{"formula": "In3Al2AsSb4", "sg": "R3m", "xc": "GGA-PBEsol", "GH [GPa]": 23.74, "E_VRH [GPa]": 61.29, "elastic constant C11 [GPa]": 84.34, "elastic constant C12 [GPa]": 34.09, "elastic constant C13 [GPa]": 27.59, "elastic constant C33 [GPa]": 92.20}
{"formula": "Zr2Zn2Al3In", "sg": "Fmmm", "xc": "PET-OMat-S (machine-learned potential)", "GH [GPa]": 66.58, "E_VRH [GPa]": 161.6, "frequency of the highest optical mode at Γ in the computed cell [cm⁻¹]": 324.4, "excess enthalpy over a mechanical mixture of P4/mmm ZrZnAl2 and P4/mmm ZrZnIn2 [meV atom⁻¹]": 26.96, "Poisson's ratio (Voigt–Reuss–Hill average)": 0.214, "polycrystalline longitudinal sound velocity [km s⁻¹]": 5.559}
{"formula": "AsCuIn2S2", "sg": "I-4m2", "xc": "vdW-DF2", "GH [GPa]": 20.18, "E_VRH [GPa]": 52.68, "elastic constant C11 [GPa]": 79.97, "elastic constant C12 [GPa]": 21.17, "elastic constant C13 [GPa]": 36.45, "elastic constant C33 [GPa]": 59.02}
{"formula": "sodium magnesium hydride Na2MgH4", "sg": "I4/mmm", "xc": "GGA-PBEsol", "GH [GPa]": 23.96, "E_VRH [GPa]": 57.42, "elastic constant C11 [GPa]": 62.13, "elastic constant C12 [GPa]": 13.05, "elastic constant C13 [GPa]": 18.82}
{"formula": "Pb3S2Se", "sg": "Cmcm", "xc": "GGA-PBEsol", "GH [GPa]": 30.90, "E_VRH [GPa]": 78.58, "Poisson's ratio (Voigt–Reuss–Hill average)": 0.271, "polycrystalline longitudinal sound velocity [km s⁻¹]": 3.524, "transverse elastic wave velocity in the polycrystal [km s⁻¹]": 1.974}
{"formula": "Br3IO2Sr4", "sg": "Cm", "xc": "GGA-PBEsol", "GH [GPa]": 10.08, "E_VRH [GPa]": 27.46, "frequency of the highest optical mode at Γ in the computed cell [cm⁻¹]": 463.7, "excess enthalpy over a mechanical mixture of Ibam Sr2OI2 and Ibam Sr2OBr2 [meV atom⁻¹]": 7.328, "Poisson's ratio (Voigt–Reuss–Hill average)": 0.362, "polycrystalline longitudinal sound velocity [km s⁻¹]": 3.215}
{"formula": "silver zinc titanium sulfide Ag2ZnTiS4", "sg": "I-4", "xc": "SevenNet-0 (machine-learned potential)", "GH [GPa]": 13.64, "E_VRH [GPa]": 37.53, "elastic constant C11 [GPa]": 61.03, "elastic constant C12 [GPa]": 44.74, "elastic constant C13 [GPa]": 43.89, "elastic constant C33 [GPa]": 64.86}
{"formula": "Pb4MgSe5", "sg": "R-3m", "xc": "GGA-PBEsol", "GH [GPa]": 28.44, "E_VRH [GPa]": 72.91, "elastic constant C11 [GPa]": 88.00, "elastic constant C12 [GPa]": 34.52, "elastic constant C13 [GPa]": 43.25}
{"formula": "intermetallic TaOsRh2", "sg": "P4/mmm", "xc": "GGA-PBEsol", "remark": "doubtful: differences from other cells or methods may come from unequal k-meshes, smearings or other settings", "GH [GPa]": 177.0, "E_VRH [GPa]": 447.4, "elastic constant C11 [GPa]": 467.1, "elastic constant C12 [GPa]": 268.2, "elastic constant C13 [GPa]": 217.4, "elastic constant C33 [GPa]": 504.5}
{"formula": "intermetallic YAgZnAl2", "sg": "I4mm", "xc": "PET-MAD-S 1.6 (machine-learned potential)", "GH [GPa]": 35.49, "E_VRH [GPa]": 93.31, "elastic constant C11 [GPa]": 121.1, "elastic constant C12 [GPa]": 51.25, "elastic constant C13 [GPa]": 75.65, "elastic constant C33 [GPa]": 109.0}
{"formula": "RbLiCd3O4", "sg": "Cm", "xc": "GGA-PBEsol", "GH [GPa]": 26.31, "E_VRH [GPa]": 70.54, "Poisson's ratio (Voigt–Reuss–Hill average)": 0.341, "polycrystalline longitudinal sound velocity [km s⁻¹]": 4.274, "transverse elastic wave velocity in the polycrystal [km s⁻¹]": 2.102}
{"formula": "intermetallic MgYPdAu", "sg": "F-43m", "xc": "PET-OMAD-S (machine-learned potential)", "GH [GPa]": 20.63, "E_VRH [GPa]": 57.57, "elastic constant C11 [GPa]": 121.0, "elastic constant C12 [GPa]": 77.29, "elastic constant C44 [GPa]": 19.83, "Poisson's ratio (Voigt–Reuss–Hill average)": 0.396}
{"formula": "beryllium magnesium cadmium telluride BeMgCd2Te4", "sg": "P-42m", "xc": "SevenNet-l3i5 (machine-learned potential)", "GH [GPa]": 14.70, "E_VRH [GPa]": 39.21, "frequency of the highest optical mode at Γ in the computed cell [cm⁻¹]": 338.5, "excess enthalpy over a mechanical mixture of P-43m BeCd3Te4 and P-43m BeMg3Te4 [meV atom⁻¹]": 0.819, "Poisson's ratio (Voigt–Reuss–Hill average)": 0.333, "polycrystalline longitudinal sound velocity [km s⁻¹]": 3.455}
{"formula": "titanium molybdenum niobium carbide TiMo2Nb3C3", "sg": "R3", "xc": "MACE-MPA-0 (machine-learned potential)", "GH [GPa]": 77.92, "E_VRH [GPa]": 210.4, "elastic constant C11 [GPa]": 392.1, "elastic constant C12 [GPa]": 155.6, "elastic constant C13 [GPa]": 159.4, "elastic constant C33 [GPa]": 377.0}
{"formula": "indium gallium aluminum phosphide In2Ga4AlP7", "sg": "Imm2", "xc": "GGA-PBEsol", "GH [GPa]": 44.11, "E_VRH [GPa]": 111.6, "Poisson's ratio (Voigt–Reuss–Hill average)": 0.265, "calculated Vickers hardness (empirical relation) [GPa]": 6.660, "polycrystalline longitudinal sound velocity [km s⁻¹]": 5.779}
{"formula": "intermetallic SrYZn2Ga2", "sg": "P-3m1", "xc": "SevenNet-l3i5 (machine-learned potential)", "GH [GPa]": 21.54, "E_VRH [GPa]": 56.39, "elastic constant C11 [GPa]": 101.2, "elastic constant C12 [GPa]": 42.36, "elastic constant C13 [GPa]": 35.53, "elastic constant C33 [GPa]": 49.00}